Task: estimate the PBE result for YFe2Si2(100) surface (space group I4/mmm) (5.9 Å thin film) (remark: doubtful).
Answer: density of states N(E) averaged over approximately E_F ± 0.2 eV 1.206 states/eV per atom